Computed values

With r2SCAN, we obtain for the (211) surface of ZrIr in Pm-3m (remark: perhaps lowered by a distortion) an E_surf of 1.45 J/m².
Calculations on MgNiGe in #62 with phonons alone in r²SCAN, at 300 K yield an electron mean free path λ at room temperature (r2SCAN) of 9.4 nm.
Calculations on Ti5NbC5 in #12 with r²SCAN+rVV10 yield an enthalpy of formation of -0.93 eV/atom.
With HSE06+D3, we obtain for ScGeTe4 in #2 a calculated bandgap of 0.34 eV.